First-principles data

Within DFT (r2SCAN), monoclinic Na$_3$Fe$_2$Br$_8$ [C2/m] is found to have an average iron spin moment with its induced spin polarisation included of 4.49 μ_B.

cubic SrLaFeTiO$_6$ [F-43m] was studied in r²SCAN+U, where its average iron spin moment with its induced spin polarisation included equals 5 μ_B.

Within r²SCAN+U, K2BaMnV2O8 [P-3m1] is found to have an average manganese spin moment with its induced spin polarisation included of 5 μ_B.

Within r²SCAN+U, rhombohedral PbEuBr$_4$ [R-3m] is found to have an average europium spin moment with its induced spin polarisation included of 6.97 μ_B.

aubertite (CuAl(SO$_4$)$_2$Cl·14H$_2$O) was studied in r²SCAN+U+rVV10, where its average copper spin moment with its induced spin polarisation included equals 1 μ_B.

AgFeS2 [I-42d] was studied in DFT (r2SCAN), where its average iron spin moment with its induced spin polarisation included equals 4.25 μ_B.

EuP6N12H4 [Fmm2] was studied in r²SCAN+U, where its average europium spin moment with its induced spin polarisation included equals 7 μ_B.

Within DFT (r2SCAN), tetragonal Fr$_3$PoF$_8$ [I-42m] is found to have an average polonium spin moment with its induced spin polarisation included of 0.34 μ_B.